bare Ru(0001), surface Ru atom (bonded to 9 Ru, and to Cl of the adsorbate; level with the adsorbate-free surface's top heavy atom; one of 3 alike) beside adsorbed atomic Cl, coverage 0.99 per nm² by PBEsol ΔSCF on r2SCAN+rVV10 geometries -> core-level Ru 3d5/2 binding energy (from the Fermi level, calibrated to one measured line) 279.77 eV, core-level Ru 3d5/2 binding-energy shift (relative to the substrate's own line) -0.23 eV
bare, unpassivated (110) RuAl, surface Ru atom (bonded to H, 6 Al and 4 Ru, and to Si of the adsorbate; 0.1 Å above the adsorbate-free surface's top heavy atom; one of 2 alike) beside reacted SiH3(NiPr2) (split into C6H15NSi (on Al and Ru) and 2 × H (on Ru)), coverage 1.00 per nm² by r2SCAN ΔSCF on r2SCAN+rVV10 geometries (remark: its lab check passed, but had no case like this; its calibration, in a metal, may not carry over; other products may be lower) -> core-level Ru 3d5/2 binding energy (from the Fermi level, calibrated to one measured line) 278.95 eV